First-principles data

Q: What does r2SCAN+rVV10 give for amorphous Si56K30B14 oxide (remark: a learned potential made the glass)?
A: The mean bond distance is 2.152 Å and the formation energy per atom is -2.77 eV per atom.

Task: estimate the r2SCAN+rVV10 result for amorphous B70Na30 oxide (remark: a learned potential made the glass).
Answer: mean bond distance 1.844 Å and formation energy per atom -2.47 eV per atom

Q: What does r2SCAN+rVV10 give for Si$_{20.9}$K$_{12.6}$B$_{5.9}$Na$_{2.5}$O$_{58.2}$ glass (remark: a learned potential made the glass)?
A: The mean bond distance is 2.173 Å and the formation energy per atom is -2.71 eV per atom.

Task: estimate the r2SCAN+rVV10 result for Si$_{20.4}$K$_{12.2}$Al$_{4.1}$B$_{4.1}$O$_{59.2}$ glass (remark: a learned potential made the glass).
Answer: mean bond distance 2.156 Å and formation energy per atom -2.83 eV per atom

Task: estimate the r2SCAN+rVV10 result for Si$_{21.5}$B$_{10.3}$K$_{6.5}$O$_{61.7}$ glass (remark: a learned potential made the glass).
Answer: mean bond distance 1.930 Å and formation energy per atom -2.79 eV per atom

Q: What does r2SCAN+rVV10 give for Si$_{15.9}$B$_{13.2}$Ca$_{9.7}$O$_{61.2}$ glass (remark: a learned potential made the glass)?
A: The mean bond distance is 1.846 Å and the formation energy per atom is -2.93 eV per atom.